Simulation summary

According to HSE06 hybrid DFT, Fe substituting for Ga next to As substituting for N in wurtzite GaN (P6$_{3}$mc) (charge -1, spin 2, about C1 symmetry, nucleus: Ga with 4 N at 1.90 to 1.96 Å, 3.27 Å from the atom with the most spin) (remark: the isotropic part lacks core polarization) has a gallium-69 hyperfine parameter along the principal axis of weakest coupling of 7.76 MHz, an intermediate-magnitude principal value of the ⁶⁹Ga hyperfine tensor of 8.57 MHz and a ⁶⁹Ga principal hyperfine coupling constant (largest in magnitude) of 10.2 MHz.

At the HSE06 hybrid DFT level, C on O's site next to Cl on O's site in β-Ga2O3 (C2/m) (charge 0, spin 1/2, on the O site with 3 Ga at a mean 1.91 Å and the O site with 4 Ga at a mean 2.01 Å, about Cs symmetry, nucleus: Ga with 5 O at 1.91 to 2.09 Å and 1 C at 2.19 Å, 2.19 Å from the atom with the most spin) (remark: this charge is never the stable one; the isotropic part lacks core polarization) shows a gallium-69 hyperfine parameter along the principal axis of weakest coupling of 327 MHz, an intermediate-magnitude principal value of the ⁶⁹Ga hyperfine tensor of 330 MHz and a ⁶⁹Ga principal hyperfine coupling constant (largest in magnitude) of 433 MHz.

According to HSE06 hybrid DFT, S substituting for As next to O substituting for As in zinc blende GaAs (F$\bar{4}$3m) (charge +1, spin 1/2, about Cs symmetry, nucleus: Ga with 4 As at 2.45 Å, 4.08 Å from the atom with the most spin, mean of 2 alike) (remark: this charge is never the stable one; the isotropic part lacks core polarization) has a gallium-69 hyperfine parameter along the principal axis of weakest coupling of 73.0 MHz, an intermediate-magnitude principal value of the ⁶⁹Ga hyperfine tensor of 74.7 MHz and a ⁶⁹Ga principal hyperfine coupling constant (largest in magnitude) of 92.6 MHz.